wurtzite gallium(III) nitride, Os_Ga defect, charge +3, spin 1, about C3v symmetry, nucleus: Os with 4 N at 1.86 to 1.88 Å, part of the defect and with the most spin / DD-PBE0 on HSE06 geometries (remark: transition-metal guests' couplings missed their lab check; much of the isotropic part may be the PAW potential's error; the PAW potential made test molecules' isotropic parts too large; the orbital term is left out, and may be large; the isotropic part lacks core polarization) / isotropic ¹⁸⁹Os hyperfine coupling a: -227 MHz